Computed values

Q: What does DD-RSH-CAM give for MgAl2S4 (Imma)?
A: The theoretical DD-RSH-CAM minimum direct gap minus fundamental gap is 0.00 eV.

Task: estimate the DD-RSH-CAM with spin-orbit coupling result for 1T-ZrS2.
Answer: theoretical DD-RSH-CAM minimum direct gap minus fundamental gap 0.73 eV

Task: estimate the DD-RSH-CAM with spin-orbit coupling result for Be2SnSiP4 (I-4).
Answer: theoretical DD-RSH-CAM minimum direct gap minus fundamental gap 0.22 eV

Q: What does DD-RSH-CAM with spin-orbit coupling give for ordered Sb2Se1.5S1.5 (Pmc21)?
A: The theoretical DD-RSH-CAM minimum direct gap minus fundamental gap is 0.11 eV.

Q: What does DD-RSH-CAM with spin-orbit coupling give for BiO2 (C2/c)?
A: The theoretical DD-RSH-CAM minimum direct gap minus fundamental gap is 0.05 eV.

Task: estimate the DD-RSH-CAM with spin-orbit coupling result for BaBi2O4 (C2/m).
Answer: theoretical DD-RSH-CAM minimum direct gap minus fundamental gap 0.09 eV

Q: What does DD-RSH-CAM with spin-orbit coupling give for Sr3OTe2 (C2/c)?
A: The theoretical DD-RSH-CAM minimum direct gap minus fundamental gap is 0.00 eV.

Task: estimate the DD-RSH-CAM with spin-orbit coupling result for GaSiSe (R-3m).
Answer: theoretical DD-RSH-CAM minimum direct gap minus fundamental gap 0.00 eV

Task: estimate the DD-RSH-CAM with spin-orbit coupling result for ordered Mg0.5Hg0.5S (I-42d).
Answer: theoretical DD-RSH-CAM minimum direct gap minus fundamental gap 0.00 eV

Task: estimate the DD-RSH-CAM with spin-orbit coupling result for AgCd2InS4 (Pmn21).
Answer: theoretical DD-RSH-CAM minimum direct gap minus fundamental gap 0.00 eV

Q: What does DD-RSH-CAM with spin-orbit coupling give for CaZrGeO5 (P-1)?
A: The theoretical DD-RSH-CAM minimum direct gap minus fundamental gap is 0.07 eV.

Q: What does DD-RSH-CAM with spin-orbit coupling give for RbNb3O8 (P21/m)?
A: The theoretical DD-RSH-CAM minimum direct gap minus fundamental gap is 0.09 eV.

Task: estimate the DD-RSH-CAM with spin-orbit coupling result for LaRhO3 (Pnma).
Answer: theoretical DD-RSH-CAM minimum direct gap minus fundamental gap 0.00 eV

Task: estimate the DD-RSH-CAM with spin-orbit coupling result for CsBSe3 (P21/c).
Answer: theoretical DD-RSH-CAM minimum direct gap minus fundamental gap 0.10 eV

Q: What does DD-RSH-CAM with spin-orbit coupling give for Cd2Si2As3P (C2)?
A: The theoretical DD-RSH-CAM minimum direct gap minus fundamental gap is 0.00 eV.

Task: estimate the DD-RSH-CAM with spin-orbit coupling result for Mg2CdZnS4 (Pmn21).
Answer: theoretical DD-RSH-CAM minimum direct gap minus fundamental gap 0.00 eV

Q: What does DD-RSH-CAM with spin-orbit coupling give for cubic antiperovskite Na3OBr?
A: The theoretical DD-RSH-CAM minimum direct gap minus fundamental gap is 0.00 eV.